Calculated properties

| Crystal | System | Functional | Distance from the Cu atom to its nearest neighbour, Se (charge -1) [Å] | Displacement of the Cu atom from the lattice site (charge -1) [Å] |
|---|---|---|---|---|
| paraguanajuatite (bismuth selenide) | copper substitutional on bismuth (Cu_Bi) | r²SCAN+rVV10 | 2.35 | 1.09 |